Computed values

According to TM, CoAuBi3 (space group P21/m, monoclinic) (+2% biaxial strain in the (001) plane) has a density of states within about 0.2 eV of the Fermi level of 0.610 states/eV per atom.
According to TM, HfAuIn (space group P4/nmm, tetragonal) has a density of states within about 0.2 eV of the Fermi level of 0.335 states/eV per atom and an energy relative to the F-43m structure of 22.98 meV/atom.
At the LDA (VWN) level, Cu2SbTe (space group P-6m2, hexagonal) shows a density of states within about 0.2 eV of the Fermi level of 0.460 states/eV per atom.
At the MGGAC level, CaLaPdZn2 (space group Imm2) (+1.2% biaxial strain in the (100) plane) shows a density of states within about 0.2 eV of the Fermi level of 0.697 states/eV per atom.
At the HISS level, Hf2ZrGa3 (space group Cmmm) (+0.75% biaxial strain in the (001) plane) shows a density of states within about 0.2 eV of the Fermi level of 0.492 states/eV per atom, an energy relative to the unstrained cell of 1.550 meV/atom and a mean in-plane stress, positive in tension of 1.609 GPa.
According to LAK, GeSbTe3 (space group P21/m) (at 0.5 GPa) (remark: doubtful) has a density of states within about 0.2 eV of the Fermi level of 0.513 states/eV per atom.
At the r2SCAN level, Ti4InSnC2 (space group P-6m2, hexagonal) (on the lattice of Ti4InAlC2) shows a density of states within about 0.2 eV of the Fermi level of 0.358 states/eV per atom.
At the HSE12 level, Pd3Au (space group I4/mmm) (-2.25% biaxial strain in the (100) plane) shows a density of states within about 0.2 eV of the Fermi level of 0.657 states/eV per atom, a mean Fermi velocity of 4.488 10⁵ m/s, an energy relative to the unstrained cell of 0.605 meV/atom and a mean in-plane stress, positive in tension of 0.981 GPa.
According to PBEsol+SOC, Fe6PbSi (space group P4/mmm) has a density of states within about 0.2 eV of the Fermi level of 0.792 states/eV per atom, a largest spin moment on one atom of 2.626 μB and a largest orbital moment on one atom, in size of 0.075 μB.
At the HSE06 level, PtCu2Al (space group P4/mmm, tetragonal) (on the lattice of NiCu2Al) shows a density of states within about 0.2 eV of the Fermi level of 0.278 states/eV per atom and a mean Fermi velocity of 8.971 10⁵ m/s.
According to HSE06, TaCu (space group P4/mmm, tetragonal) has a density of states within about 0.2 eV of the Fermi level of 0.744 states/eV per atom and a mean Fermi velocity of 5.354 10⁵ m/s.
At the r2SCAN level, Ta5V (space group P4/mmm, tetragonal) (+3% uniaxial strain along [110]) shows a density of states within about 0.2 eV of the Fermi level of 1.392 states/eV per atom, an energy relative to the unstrained cell of 7.622 meV/atom and a uniaxial stress, positive in tension of 4.554 GPa.